With PBEsol, we obtain for LaTi2Zn [P4/mmm] a single-crystal elastic constant C33 of 103.6 GPa, a single-crystal elastic constant C44 of 24.62 GPa, a direction-averaged Drude plasma frequency of 3.450 eV, an ω_p (basal plane) of 3.822 eV, a ρ × λ (directional average) of 14.67 10⁻¹⁶ Ω m² and a ρ_0λ within the basal plane of 12.25 10⁻¹⁶ Ω m².
Calculations on CaLaIn4 [Imm2] (-3% uniaxial strain along [100], other dimensions held) with HSE06 yield a theoretical band gap E_g of 0.00 eV.